Simulation summary

At the r2SCAN+rVV10 level, an unsupported orthorhombic TiO2(001) film (α-PbO2 type, Pbcn, 6 cation layers) (3 H2O adsorbed per side per 50 Å², (2×1) surface unit cell, indices of the 4.5 × 5.5 × 4.9 Å bulk cell) (remark: not checked against measurements) shows a mean surface M–(μ_2-O) bond distance of 1.86 Å, an average Bader charge on surface O atoms bonded to 2 cations of -1.13 e, a mean surface M–(μ_3-O) bond distance of 1.99 Å, an average Bader charge on surface O atoms bonded to 3 cations of -1.20 e, a mean surface M–(μ_1-OH) distance of 1.94 Å and an average Bader charge per surface OH with 1 cation neighbor of -0.63 e.
According to r2SCAN+rVV10, a free-standing (011) film of 12 cation layers cut from polar orthorhombic (Pca21) ZrO2 (polar axis c, bare) (remark: not checked against measurements; it may have no barrier to the lower form; only metastable) has a mean cation–O bond length for 2-coordinate O on the negatively polarized surface of 2.01 Å, an average Bader charge of O bonded to 2 cations at the negative polar face of -1.25 e, a mean cation–O bond length for 3-coordinate O on the negatively polarized surface of 2.12 Å and an average Bader charge of O bonded to 3 cations at the negative polar face of -1.32 e.